Simulation summary

Q: What does r2SCAN+rVV10//rev-vdW-DF2 give for the reaction cyclo[C(CHC)CCHCHCH]* → cyclo[C(CHC)CCCHCH]* + H* on Ru(0001) (remark: not checked against measurements)?
A: The energy of reaction with all species adsorbed separately is -0.11 eV.

Q: What does RPBE//rev-vdW-DF2 give for O elimination from cyclo[CH(O)CH2CH2CHCHCH]* on Mo(110) to give chd* + O* (chd: 1,3-cyclohexadiene) (remark: not checked against measurements)?
A: The energy of reaction with all species adsorbed separately is -1.32 eV.